According to DFT-PBEsol, CoNi2GeSi2 [Pm] has a distance from germanium to the closest atom in its first coordination shell of 2.338 Å and a distance from Ge to its farthest first-shell neighbor of 2.701 Å.
At the PBE+D3(BJ) level, LiNaO [P4/nmm] (-1.6% biaxial strain parallel to (001)) shows a calculated band gap of 3.6 eV.
According to PBE+D3(BJ), WMoSe4 [Pmma] (+2% biaxial strain parallel to (100)) has an average volume per atom of 20 A^3/atom.
According to DFT-PBEsol, Li2CdPb [Fm-3m] (in the Li2CdSb lattice) has a minimum optical phonon frequency ω_min at the Γ point (imaginary modes negative) of 76.12 cm^-1.
At the DFT-PBEsol level, LiNbO3 [P2_1/c] (uniaxially strained by -0.75% along [100]) shows a distance from Li to its farthest first-shell neighbor of 2.250 Å and a ⟨ε_⊥⟩ of 0.177 %.
According to DFT-r2SCAN, SrCaTi2O6 [P4mm] (in the SrPbTi2O6 lattice) has a calculated band gap of 2.2 eV.
At the DFT-PBE level, Au2AgIn [P3m1] shows an electronic density of states near the Fermi level (within about 0.2 eV) of 0.241 states/eV per atom and an average v_F of 10.52 10⁵ m/s.
According to MACE-MPA-0 (machine-learned potential), HfTi3Si4 [Pm] (uniaxially strained by +2.4% along [001]) has an average volume per atom of 16 A^3/atom.
At the DFT-PBE level, LuScAl2O6 [P21/c] shows a bulk modulus of 146 GPa.
According to DFT (LDA), Co3NiSi8 [Pmmm] (uniaxially strained by +3% along [001]) has an electronic density of states near the Fermi level (within about 0.4 eV) of 0.288 states/eV per atom.
According to DFT-PBE, Al2InN3 [P-3m1] (remark: doubtful) has a m_h* (harmonic average over directions) of 0.792 m0.
At the r2SCAN0 level, Hg5S4Se [R3m] shows a calculated band gap of 0.8 eV.
According to PBE+U, Cs4MnPd3F12 [R-3m] has a heat of formation of -2.3 eV per atom.
According to DFT-PBEsol, Yb2RbTlS2Se2 [R3m] has an a-axis length of 4.040 Å, a c lattice constant of 44.62 Å, a mass density of 6.777 g/cm³, a mean nearest-neighbor separation of 2.867 Å, a distance from thallium to the closest atom in its first coordination shell of 3.097 Å and a distance from Tl to its farthest first-shell neighbor of 3.117 Å.
At the DFT-PBE level, L12 HfAl3 shows an electronic density of states near the Fermi level (within about 0.2 eV) of 0.455 states/eV per atom, a shear modulus (VRH average) of 63.13 GPa, an E_Hill of 157.5 GPa, an elastic stiffness coefficient c11 of 175.4 GPa, an elastic stiffness coefficient c12 of 68.42 GPa and an elastic stiffness coefficient c44 of 70.51 GPa.
At the DFT-PBEsol level, TiMoGe [P-62m] shows an electronic density of states near the Fermi level (within about 0.2 eV) of 0.875 states/eV per atom, a shear modulus (VRH average) of 66.34 GPa, an E_Hill of 177.9 GPa, an elastic stiffness coefficient c11 of 281.7 GPa, an elastic stiffness coefficient c12 of 171.2 GPa and an elastic stiffness coefficient c13 of 132.9 GPa.